{"formula": "Al2GaInN4", "sg": "I-42m", "xc": "HSE06 hybrid DFT", "computed maximum gap around the Fermi energy [eV]": 3.181, "computed E_gap (HOMO-LUMO) [eV]": 3.181}
{"formula": "Zn4Au5Hf(110) surface", "sg": "P4/mmm", "case": "4.4 Å film", "xc": "SevenNet-l3i5 (machine-learned potential)", "surface formation energy [J m-2]": 0.79}
{"formula": "Cs2AgPbCl6", "sg": "I4/m", "case": "neutral Pb vacancy, 40-atom cell", "xc": "r2SCAN+rVV10", "remark": "doubtful: the average over energy may be far from the value at the Fermi level itself, and can even change the other way", "electronic density of states near the Fermi level (within about 0.4 eV) [states/eV per atom]": 0.176}
{"formula": "KLi2As", "sg": "Pmmn", "case": "Zn substituting for Li, 1 in 32", "xc": "DFT (PBEsol)", "computed maximum gap around the Fermi energy [eV]": 0.627, "computed E_gap (HOMO-LUMO) [eV]": 0.000}
{"formula": "Nb5Ta2", "sg": "C2/m", "case": "neutral niobium vacancy defect (next to 5 Nb and 3 Ta), 28-atom cell, Nb-rich", "xc": "r2SCAN+SOC", "remark": "doubtful: it includes the strain energy of another functional's geometry", "ΔEf [eV]": 2.98}
{"formula": "Zn4AgPd5(110) surface", "sg": "P4/mmm", "case": "8.2 Å film", "xc": "r2SCAN+rVV10", "workfunction [eV]": 4.63}
{"formula": "CuHf4P", "sg": "P4/mcc", "case": "palladium atom occupying a copper lattice site, 1 in 4", "xc": "SOGGA", "remark": "doubtful: it includes the strain energy of another functional's geometry", "substitutional energy [eV]": -1.04}
{"formula": "IrMgNa2O4", "sg": "P2/m", "case": "chlorine atom occupying an oxygen lattice site (6-fold site), 1 in 16", "xc": "HSE06 hybrid DFT", "electronic density of states near the Fermi level (within about 0.4 eV) [states/eV per atom]": 0.006, "net spin magnetization integrated over the cell [μB]": 3, "maximum atom-resolved spin moment [μB]": 0.601}